DFT results

| compound | case | theory | remark | C_Q (e²qQ/h) of ¹⁷O [MHz] | quadrupolar asymmetry parameter ηQ |
|---|---|---|---|---|---|
| amorphous InZnO_x (In/Zn = 2/1) | O atom (bonded to 2 In and 1 Zn at 2.02 to 2.29 Å), defect-free, quenched sample 8 | r2SCAN | such values missed their lab check; a learned potential made the glass | 4.61 | 0.15 |